Calculated properties

At the DFT (LDA) level, a (110) film of Y<sub>2</sub>RuCo (roughly 7 angstroms thick) shows a magnetic moment of 0.19 μB per atom. According to WC, MgSnCoF<sub>6</sub> (11-20) (P312) (thickness t = 10.6 Å) has a magnetic moment of 0.33 μB per atom.